Simulation summary

According to AM05, WHf3O8 in P1, triclinic (remark: doubtful: it includes the strain energy of another functional's geometry) has a formation energy from the elements of -3.02 eV per atom.
At the DFT-PBE level, Hf5CN4 in R-3m shows a density of states within about 0.4 eV of the Fermi energy of 0.264 states/eV per atom.
According to DFT-PBEsol, ordered GaP0.25As0.75 in Cm, monoclinic has a volume per atom of 22.4 Å³ per atom.
At the r2SCAN+D3(BJ) level, ordered LaAl0.5Ga0.5O3 in C2/m, monoclinic shows an isotropic aggregate VS of 2.939 km s⁻¹ and a θD from the mean sound velocity of 440.0 K.
At the DFT-PBE level, ordered Mg0.5Zn0.5SiN2 in Pc, monoclinic shows a volume per atom of 10.7 Å³ per atom.
At the DFT-PBEsol level, W4VGe3Si7 in Cm, monoclinic shows an a-axis lattice constant of 19.86 angstrom, a b-axis lattice constant of 4.552 angstrom and a c lattice constant of 4.564 angstrom.
At the DFT (r2SCAN) level, FeSe in P63/mmc, hexagonal shows a density of states within about 0.4 eV of the Fermi energy of 0.909 states/eV per atom, a spin polarisation in the vicinity of the Fermi level of -42.71 % and a maximum site-projected spin moment of 2.550 μ_B.
At the DFT (LDA) level, L12 FeNi3 shows an a-axis lattice constant of 3.450 angstrom. Measurements on FeNi3 (Pm-3m) find a = 3.545 Å (AuCu3 I type (L1_2)).
At the DFT-PBE level, a (010)-oriented surface of Au2O3 in Fdd2, orthorhombic (12.8 Å thick film) shows a calculated E_gap of 0.21 eV.
According to PET-OMat-S (machine-learned potential), v(Ru)^0 (site 2 of 2) in NbRu2TiO8 in Cmm2, orthorhombic (vs. pure elements, 24 atoms/cell) has a defect formation energy of 2.39 eV.
According to r2SCAN+rVV10, Si(Ge)^0 (site 3 of 4) in Ge4SiC in P3m1, trigonal (vs. pure elements, 24 atoms/cell) (remark: doubtful: it includes the strain energy of another functional's geometry) has a defect formation energy of -0.04 eV.
According to DFT (r2SCAN), a (110)-oriented surface of MgGeAs2 in I-42d, tetragonal (4.2 Å thick film) has an E_vac − E_CBM of 4.29 eV.
According to GFN1-xTB (tight binding), Pb2TeSe in P4/mmm has a volume per atom of 28.2 Å³ per atom.
According to PBE+D3(BJ), In(Hg) in ordered HgTe0.75Se0.25 in P-43m, cubic (1 of 16 replaced) has a calculated E_gap (HOMO-LUMO) of 0.000 eV.
At the PET-OMAD-S (machine-learned potential) level, a (11-20)-oriented surface of ordered Cd0.4Hg0.4Zn0.2Te in R3m, rhombohedral (9.3 Å thick film) shows a surface energy γ of 0.20 J/m2.
According to DFT (r2SCAN), the (11-20) surface of K4ZnP2 in R-3m (14.2 Å film) has an E_vac − E_CBM of 2.00 eV.